Within DFT (r2SCAN), CaBiF6 in P3 (remark: doubtful: it includes the strain energy of another functional's geometry) is found to have a heat of formation of -2.89 eV per atom.
Within SevenNet-0 (machine-learned potential), Mo12IrPt3 in Fm-3 is found to have a heat of formation of -0.22 eV per atom.
FeMn5 in P4/mmm was studied in SevenNet-l3i5 (machine-learned potential), where its heat of formation equals 0.00 eV per atom.
Within r2SCAN+SOC, ordered In0.625Ga0.375N in C2/m (remark: doubtful: it includes the strain energy of another functional's geometry) is found to have a heat of formation of 0.04 eV per atom.
Within hybrid DFT (HSE06), Cd4SeSTe2 in Aem2 is found to have a heat of formation of -0.66 eV per atom.
Within PET-OMat-S (machine-learned potential), Ta3MoCo3Al in P-6m2 is found to have a heat of formation of 0.12 eV per atom.
Within r2SCAN+D3(BJ), In2Se3S2 in Cm is found to have a heat of formation of -0.48 eV per atom.
Hf10Si6C in P-31m was studied in DFT (r2SCAN), where its heat of formation equals -0.87 eV per atom.
SnMoSe4 in Cm was studied in hybrid DFT (HSE06) (remark: doubtful: it includes the strain energy of another functional's geometry), where its heat of formation equals -0.24 eV per atom.
Within PET-MAD-S 1.6 (machine-learned potential), Mg2PbZn2Te5 in I-4m2 is found to have a heat of formation of -0.69 eV per atom.
Within r2SCAN-L, CaScZn2Ge2 in P-3m1 (remark: doubtful: it includes the strain energy of another functional's geometry) is found to have a heat of formation of -0.54 eV per atom.
Within rev-vdW-DF2, YRu4Si6 in I-42m (remark: doubtful: it includes the strain energy of another functional's geometry) is found to have a heat of formation of -0.54 eV per atom.
Within DFT (PBEsol), ScAl2Ga6 in P6/mmm is found to have a heat of formation of -0.13 eV per atom.
CdHg4S2Se3 in Imm2 was studied in DFT (r2SCAN), where its heat of formation equals -0.35 eV per atom.
MnFeZn4 in Immm was studied in MACE-MPA-0 (machine-learned potential), where its heat of formation equals 0.04 eV per atom.
Within vdW-DF-C09, Pb2Sn2TeSSe2 in Cm (remark: doubtful: it includes the strain energy of another functional's geometry) is found to have a heat of formation of -0.53 eV per atom.
Within rVV10, Mo4TiSTe9 in Cm is found to have a heat of formation of -0.31 eV per atom.
Within hybrid DFT (HSE06), Sc3CoGa3Ge2 in P-62m is found to have a heat of formation of -0.70 eV per atom.
Within DFT (LDA), Hf4CdC2As in P-6m2 (remark: doubtful: it includes the strain energy of another functional's geometry) is found to have a heat of formation of -0.81 eV per atom.
Within OFR2, Cr4Ga in I4/m is found to have a heat of formation of 0.01 eV per atom.
Within DFT (r2SCAN), RhNiCu2Al4 in Imm2 is found to have a heat of formation of -0.58 eV per atom.
W2Te in C2/m was studied in DFT (r2SCAN), where its heat of formation equals 0.32 eV per atom.
Rb2K2HgP2 in R-3m was studied in BEEF-vdW, where its heat of formation equals -0.34 eV per atom.
lithium hexafluorostannate in P321 was studied in DFT (PBEsol), where its heat of formation equals -2.74 eV per atom.
Within DFT (PBEsol), UPdSn in P63/mmc is found to have a heat of formation of -0.38 eV per atom.
Within SevenNet-l3i5 (machine-learned potential), CaAg2CuF8 in I-4 is found to have a heat of formation of -1.87 eV per atom.
Experiment gives NbC (Fm-3m) a formation enthalpy of -33.2 kcal/mol (298 K). Within PET-MAD-S 1.6 (machine-learned potential), NbC in F-43m is found to have a heat of formation of -0.14 eV per atom.
Within DFT (PBEsol), CaGe2Te3 in Immm is found to have a heat of formation of -0.56 eV per atom.
AgCuCl6 in R-3 was studied in vdW-DF3-opt2, where its heat of formation equals -0.39 eV per atom.
Within SOGGA, Nb2Co3Si Laves phase is found to have a heat of formation of -0.57 eV per atom.
Within DFT (PBEsol), Rb2FeSe2 in Ibam is found to have a heat of formation of -0.77 eV per atom.
Within DFT (PBEsol), Cr8Ni in I4/mmm is found to have a heat of formation of 0.10 eV per atom.